Computed values

SrAg2Ge2 in I4/mmm | RPBE (remark: not checked against measurements) | squared Drude plasma frequency (ħω_p)² along a: 20.2 eV² | ħ²ω_p² (Drude, E ∥ c): 39.4 eV²
B19 WIr | r²SCAN (remark: not checked against measurements) | squared Drude plasma frequency (ħω_p)² along a: 45.8 eV² | squared Drude plasma frequency (ħω_p)² along b: 49.0 eV² | ħ²ω_p² (Drude, E ∥ c): 39.3 eV²
VRh3 in Pm-3m | RPBE (remark: not checked against measurements) | square of the Drude plasma energy, (ħω_p)²: 28.5 eV²
CoSn-type NiIn | r2SCAN+SOC (remark: not checked against measurements) | squared Drude plasma frequency (ħω_p)² along a: 8.53 eV² | ħ²ω_p² (Drude, E ∥ c): 61.0 eV²
B11 TiCu | r²SCAN (remark: not checked against measurements) | squared Drude plasma frequency (ħω_p)² along a: 21.3 eV² | ħ²ω_p² (Drude, E ∥ c): 13.3 eV²
β1-Ni3Si | RPBE (remark: not checked against measurements) | square of the Drude plasma energy, (ħω_p)²: 3.05 eV²
C14 Cu2Cd | GGA-PBEsol (remark: not checked against measurements) | squared Drude plasma frequency (ħω_p)² along a: 51.0 eV² | ħ²ω_p² (Drude, E ∥ c): 40.9 eV²
B1 LuS | RPBE (remark: not checked against measurements) | square of the Drude plasma energy, (ħω_p)²: 48.5 eV²
Zr4Al3 in P6/mmm, No. 191 | r²SCAN (remark: not checked against measurements) | squared Drude plasma frequency (ħω_p)² along a: 10.9 eV² | ħ²ω_p² (Drude, E ∥ c): 24.8 eV²
L10 PtZn in P4/mmm | RPBE (remark: not checked against measurements) | squared Drude plasma frequency (ħω_p)² along a: 42.1 eV² | ħ²ω_p² (Drude, E ∥ c): 71.1 eV²
V2AlC MAX phase in P63/mmc | GGA-PBEsol (remark: not checked against measurements) | squared Drude plasma frequency (ħω_p)² along a: 21.2 eV² | ħ²ω_p² (Drude, E ∥ c): 5.40 eV²
L12 Al3Zr in Pm-3m, No. 221 | GGA-PBEsol (remark: not checked against measurements) | square of the Drude plasma energy, (ħω_p)²: 45.2 eV²
CsCl-type ScAg | RPBE (remark: not checked against measurements) | square of the Drude plasma energy, (ħω_p)²: 22.6 eV²
A15 Mo3Sn in Pm-3n | r2SCAN+SOC (remark: not checked against measurements) | square of the Drude plasma energy, (ħω_p)²: 28.1 eV²
W in Im-3m | GGA-PBEsol (remark: not checked against measurements) | square of the Drude plasma energy, (ħω_p)²: 60.7 eV²
Li5Ni3N3 in P-62m, No. 189 | GGA-PBEsol (remark: not checked against measurements) | squared Drude plasma frequency (ħω_p)² along a: 1.68 eV² | ħ²ω_p² (Drude, E ∥ c): 72.3 eV²